Calculated properties

We ran PBEsol on HSE06 geometries on a carbon interstitial defect in sapphire (aluminum oxide) (charge +1, spin 1/2, about C1 symmetry, nucleus: Al with 6 O at 1.82 to 2.11 Å, 2.77 Å from the atom with the most spin) (remark: this charge is never the stable one) and found that its quadrupole coupling eQVzz/h of ²⁷Al is 5.01 MHz and its net spin on the atom (in its Voronoi cell) is 0.009 electrons. When Al(CH₂CHCH₂)I₂(ads) → Al(CH₂CHCH₂)I(ads) + I(ads) on RhAl(110) with mixed Al/Rh termination is calculated with harmonic transition-state theory on RPBE//rev-vdW-DF2, the log10 of the forward rate constant in s⁻¹ (200 °C) is 12.5, the log10 of the forward rate constant in s⁻¹ (300 °C) is 12.5, the log10 of the forward rate constant in s⁻¹ (400 °C) is 12.5, the log10 of the backward rate constant in s⁻¹ (300 °C, per site at unit coverages) is 12.6 and the log10 of the reaction probability per collision from the gas (300 °C) is 0.0. We ran ωB97M-V without VV10//ωB97X-D3(BJ) on gaseous P(vinyl)2 (name: divinylphosphorus) and found that its dipole moment is 1.11 D. We ran optB88-vdW//r2SCAN+rVV10 on RuO4 adsorbed on a full inhibitor layer of (dimethylamino)dimethyl(octyl)silane (bound by SiMe2(nOct)(NMe2) → SiC12H28N* + ½ H2; 1.3 per nm²) on bare Cu(111) (1.48 nm² cell) (remark: not checked against measurements) and found that its molecular adsorption energy (negative if bound) is -3.08 eV. When the reaction O-H* + Hf(NMe2)4 → O-Hf(NMe2)3* + HNMe2 (Hf(NMe2)4 = tetrakis(dimethylamido)hafnium) at a full inhibitor layer of trimethoxy(propyl)silane (bound by Si(nPr)(OMe)3 + H* → SiC5H13O2* + CH4O; 2.8 per nm²), less one molecule per cell, on a-SiO₂ with a surface OH coverage of 4.1 per nm² (1.45 nm² surface unit cell) is calculated with ωB97M-V//r2SCAN+rVV10 (remark: not checked against measurements; one patch of a glass that a learned potential made; the slab has a lower form), the transition-state energy (relative to the separated reactants) is -0.84 eV, the activation barrier (from the adsorbed state) is 0.14 eV, the reaction energy (from the separated reactants to the adsorbed products) is -2.18 eV and the reaction energy (from the separated reactants to the separated products) is -1.31 eV. We ran PBEsol on r2SCAN+rVV10 geometries on free-standing α-Ga₂O₃ in the corundum structure (R-3c, (11-20) slab, thickness = 6 cation layers) (indexed with a = 5.0 Å, b = 5.0 Å, c = 13.4 Å, coverage of 2 HF per 39 Å² on each surface) (remark: not checked against measurements) and found that its surface energy (mean of both faces, relative to the crystal and free HF at 0 K) is -0.03 J/m2, its energy relative to the bulk β (C2/m) phase and free HF at 0 K is 17.9 meV per cation, its energy of the crystal that it was cut from relative to the bulk β (C2/m) phase is 24.7 meV per cation and its energy change from the bare film (per HF taken up, negative if favorable) is -1.801 eV. When the product complex of the gas-phase ligand exchange Al(C2H5)3 + Al(CH3)3 → Al(C2H5)2(CH3) + Al(C2H5)(CH3)2 (singlet) is calculated with ωB97M-V//ωB97X-D3(BJ) (remark: not checked against measurements), the enthalpy at 298 K relative to the separated reactants is -90.7 kJ/mol. When vacant O site in amorphous In–Ga–Zn oxide (In:Ga:Zn = 4:2:3) (sample #6 (168 atoms), Fermi level at the CBM, relative to ½O₂) is calculated with HSE06 (relaxed in HSE06) (remark: a learned potential made the glass; not checked against measurements; corrected for the glass's own relaxation), the formation energy at the most stable site (charge +2) is 2.06 eV. We ran r2SCAN+rVV10 on tetrakis(dimethylamido)hafnium adsorbed on a full inhibitor layer of butanal (bound by butanal → C4H7O* + ½ H2; 4.0 per nm²), less one molecule per cell, on clean W(110) (1.48 nm² surface unit cell) and found that its shortest distance from the molecule's H to the surface's W is 2.32 Å, its height of the precursor's Hf above the undisturbed layer's top heavy atom is 1.0 Å and its net Bader charge of the adsorbed molecule is 0.08 e. When a surface Ti atom (bonded to 7 Si, and to F of the adsorbate; 0.1 Å above the adsorbate-free surface's top heavy atom) beside intact adsorbed MoF6 on clean (001)-oriented C54 TiSi₂ surface (at a coverage of 0.64/nm²) is calculated with PBEsol ΔSCF on r2SCAN+rVV10 geometries (remark: its lab check passed, but had no case like this; the thin slab distorts; the surface is metastable, as it has a lower form; partly dissociated, with a bond stretched by over 18%; its calibration, in a metal, may not carry over; at best metastable, as a reacted form is lower; a bond of the surface opens), the core-level Ti 2p3/2 binding energy (from the Fermi level, calibrated to one measured line) is 454.07 eV. We ran r2SCAN+rVV10 on NaCl-type Al₀.₆₇Sc₀.₃₃N with magnesium substituting for 8.33% of the cations and oxygen for 8.33% of the anions (zero stress, one Al₂₈Sc₁₆Mg₄N₄₄O₄ special quasirandom structure (SQS)) and found that its mean Bader charge of Al is 2.52 e, its mean Bader charge of Sc is 1.90 e, its mean Bader charge of Mg is 1.72 e, its mean Bader charge of O is -1.64 e and its mean Bader charge of N is -2.30 e. When a shorted capacitor of wurtzite AlN (0001) between Ti-ended TiN(111) electrodes (16 cation planes thick, rock-salt TiN strained to fit the film, abrupt single-domain model) is calculated with PBEsol on r2SCAN+rVV10 geometries (remark: not checked against measurements; sensitive to spin), the out-of-plane electric field in the film (negative if it opposes the polarization) is 0.7 MV/cm. When an O atom (bonded to 3 Al at 1.78 to 1.89 Å; 5.5 Å into the amorphous Al2O3 from the interface) in a stack of a-Al₂O₃/a-SiO₂ stack is calculated with DFT-HSE06 (remark: one small model of the interface), the intrinsic-atomic-orbital (IAO) charge of O (ground state) is -0.88 e. When a polar o-phase (Pca21) HfO₂ (101) film with 6 layers of metal ions and vacuum on both sides (polar axis [001], coverage of 3 H₂O per 36 Å² on each face, with 1 H⁺ per 36 Å² shifted from the positive face to the negative face) is calculated with r2SCAN on r2SCAN+rVV10 geometries (remark: not checked against measurements; sensitive to the arrangement of H), the vacuum level at the polarization's positive face minus that at its negative face is -0.19 eV. We ran r2SCAN on r2SCAN+rVV10 geometries on intact adsorbed HfCl4 on p(2×2)-O/Ir(111) (0.25 ML, fcc hollow) (at a coverage of 0.98/nm²) and found that its work function with the adsorbate is 6.04 eV. We ran HSE06 ΔSCF on r2SCAN+rVV10 geometries on a surface Zn atom (bonded to 3 O, and to N of the adsorbate; 1.0 Å below the adsorbate-free surface's top heavy atom) beside intact adsorbed SiMe2(NMe2)2 on amorphous InGaZnO4 with 6.9 OH per nm² (coverage 0.86 per nm²) (remark: its lab check passed, but had no case like this; one small patch, and a learned potential made the glass; the surface is metastable, as it has a lower form; its calibration, in a metal, may not carry over; a bond of the surface opens) and found that its core-level Zn 2p3/2 binding energy (from the vacuum level of the adsorbate-free surface, calibrated to one measured line) is 1025.93 eV. When a Si dangling bond (backed by three Si, a centre of the Pb family) near the interface of HfO₂/SiO₂/Si(110) (0.7 Å into the Si from interface 1, the upper (110) face of Si against SiO2, total charge 0, reaction: Si• + H2 → Si-H + H) is calculated with r2SCAN+rVV10 (remark: one path at one site in one model; the end was held apart, and is no minimum; a doubtful saddle; no saddle lies above both ends; the same calculation in HSE06 missed its lab check), the reverse barrier is 0.00 eV. We ran PBEsol ΔSCF on r2SCAN+rVV10 geometries on an N atom (bonded to 2 H, and to Ti of the surface) of intact adsorbed NH2 on TiN(111) with a complete O monolayer at the would-be N positions and 1/3 ML of H bound to O (at a coverage of 1.08/nm²) (remark: not checked against measurements; an idealized termination; at best metastable, as a reacted form is lower; a bond of the surface opens; the hole is probably overscreened in this small cell) and found that its core-level N 1s binding-energy shift (relative to N bonded to 3 H in gaseous NH3, after adding the adsorbate-free surface's work function) is -3.15 eV. We ran CCSD(T)//ωB97X-D3(BJ) on the electron-induced loss of a singly charged bromine cation from gas-phase TeO₂Br₂ leaving neutral TeO₂Br and 2 free electrons (remark: not checked against measurements) and found that its thermochemical threshold energy at 0 K is 13.44 eV. We ran r2SCAN+rVV10//rev-vdW-DF2 on SiH3SiH2 adsorbed on Mo(110) precovered with 2.9 (CH3)3CN per nm² (1.75 nm² cell) (remark: the same calculation in rev-vdW-DF2 missed its lab check on clean surfaces; an adsorbed state may be short-lived) and found that its formation energy (against SiH4(g) and H2(g)) is -2.39 eV. We ran CCSD(T)//ωB97X-D3(BJ) on the gas-phase ion-pair formation e⁻ + SiH(NHtBu) → Si(NHtBu)⁺ + H⁻ + e⁻ (remark: not checked against measurements) and found that its thermochemical threshold energy at 0 K is 8.78 eV. When the aqueous equilibrium [Zn(NH3)3(H2O)3]²⁺ ⇌ [Zn(NH3)3(OH)]⁺ + 2 H2O + H⁺ is calculated with r2SCAN-D4/SMD//B3LYP-D4 with no outer waters and a literature proton hydration energy (remark: the same calculation in ωB97M-V/SMD missed its lab check; the method's mean absolute error on like measurements is 4.0 log units), the pKa at 25 °C is 5.8. We ran ωB97M-V/SMD//B3LYP-D4 on B–O bond cleavage in B(OH)F-OSi(OH)₃ (a borosilicate glass cluster model) by H₃PO₄ in aqueous solution (3 extra explicit H2O, [etchant] = 1 M, associative pathway) (remark: this method missed its lab check) and found that its Gibbs energy of the reactant complex relative to the separated reactants (25 °C) is 25.1 kJ/mol, its Gibbs energy of the first intermediate relative to the separated reactants (adduct, 25 °C) is -4.3 kJ/mol, its Gibbs energy of the second transition state relative to the separated reactants (2 H transfers, 25 °C) is 34.7 kJ/mol, its Gibbs energy of the second intermediate relative to the separated reactants (adduct, 25 °C) is 33.9 kJ/mol, its Gibbs energy of the third transition state relative to the separated reactants (B-O breaks, 25 °C) is 42.4 kJ/mol and its Gibbs energy of the product complex relative to the separated reactants (25 °C) is 24.2 kJ/mol. We ran ωB97M(2)//PBE0-D3(BJ) on the gas-phase reaction GeCl4(OH2) → GeCl4 + H2O (remark: not checked against measurements; a ligand is only loosely held) and found that its bond dissociation enthalpy at 298 K is 5.4 kJ/mol.